Computed values

compound, symmetry, method, remark, result
C10H8BrNO2, #2, r2SCAN+rVV10 shifted to the HSE06 gap, -, n at 589 nm along the indicatrix axis 53° from the crystallographic c axis 1.60; n(589 nm) at 20° from the b axis 1.90; refractive index n at 38° from [100] (λ = 589 nm) 2.08
Ba2PrRuO6, #12, HSE, 4f levels left out, calculated lowest direct bandgap 2.46 eV